* Ru solute at the Cu Σ5(310)[001] STGB (fcc), replacing Cu, 4.95 solute atoms per nm²: r2SCAN + Landauer transport (remark: this method missed its lab check on pure metals' clean boundaries; what a magnetic solute adds depends strongly on the functional; the functionals differ on the solute's moment; may not be converged) specific resistance of one spin channel alone (spin up) 0.860 fΩ m², specific resistance of one spin channel alone (spin down) 1.74 fΩ m²